Computed values

At the PBEsol+D3(BJ) level, the (010) facet of Li2Ga [No. 63] (14.0 Å film) shows a mean density of states in a window of roughly ±0.2 eV centred on E_F of 0.377 states/eV per atom.

At the revPBE level, the (110) facet of zinc-blende TaC (5.1 Å film) shows a mean density of states in a window of roughly ±0.2 eV centred on E_F of 0.259 states/eV per atom.

At the DFT (PBE) level, the (10-10) facet of Ta2NbN3 [No. 190] (4.5 Å film) shows a mean density of states in a window of roughly ±0.2 eV centred on E_F of 0.886 states/eV per atom.

According to PBE+SOC, the (0001) facet of 2H-Ag (9.7 Å film) has a mean density of states in a window of roughly ±0.2 eV centred on E_F of 0.301 states/eV per atom.

According to DFT (PBEsol), the (010) facet of Ti4CN3 [No. 12] (4.5 Å film) has a mean density of states in a window of roughly ±0.2 eV centred on E_F of 0.419 states/eV per atom.

At the DFT-LDA level, PdTa2S5Se [No. 8] (remark: doubtful: the k-mesh, or the interpolation on it, may be too coarse) shows a mean density of states in a window of roughly ±0.2 eV centred on E_F of 0.141 states/eV per atom.

At the DFT (PBE) level, the (010) facet of TaW [No. 65] (11.6 Å film) shows a mean density of states in a window of roughly ±0.2 eV centred on E_F of 0.813 states/eV per atom.

At the r2SCAN+rVV10 level, Ni2Cu3 [No. 12] (remark: doubtful) shows a mean density of states in a window of roughly ±0.2 eV centred on E_F of 0.686 states/eV per atom.

At the r2SCAN meta-GGA level, a film, in (001) orientation, of CrB (about 9 Å thick, with W for the outermost Cr) shows a mean density of states in a window of roughly ±0.2 eV centred on E_F of 0.693 states/eV per atom.

According to DFT (PBE), the (10-10) facet of RuAl2 [No. 164] (9.9 Å film) has a mean density of states in a window of roughly ±0.2 eV centred on E_F of 0.613 states/eV per atom.

According to r2SCAN meta-GGA, the (100) facet of B19 WIr [No. 51] (8.9 Å film) has a mean density of states in a window of roughly ±0.2 eV centred on E_F of 0.730 states/eV per atom.

At the DFT-LDA level, the (100) facet of HfWO4 [No. 65] (13.5 Å film) shows a mean density of states in a window of roughly ±0.2 eV centred on E_F of 0.370 states/eV per atom.